Calculated properties

Compound; Case; Functional; Remark; Barrier for the same area of wall without the defect [eV]
Gd in place of Hf at the 180° domain wall on (110) in polar orthorhombic (Pca21) HfO2; with the tetragonal pattern reversed and the polar layers in register, charge -1, defect at (0, 0, 0) of the non-polar parent's cell, one defect per 73 Å² of wall, wall moving with oxygen crossing the cation plane; PBEsol on r2SCAN+rVV10 geometries; "not checked against measurements; depends on the cell's width"; 0.276
Si_Hf–V_O pair at the 180° domain wall lying in the (010) plane of the polar o-phase (Pca2₁) of HfO2; same tetragonal distortion in both domains, no polar-layer offset, q = 0, complex at nonpolar parent coordinates (0, 0, 0) and (0.25, -0.25, 0.25), 3-coordinate O site, 53 Å² of DW per complex, DW motion without O leaving its cation tetrahedron; HSE06 on r2SCAN+rVV10 geometries; not checked against measurements; 0.254
wurtzite AlN with Li replacing Al at the 180° domain wall on (10-10); IDB* zigzag inversion boundary, net charge -2 on the defect, defect density on the wall 1 per 185 Å², wall moving as a whole flat front; r2SCAN on r2SCAN+rVV10 geometries; not checked against measurements; 6.017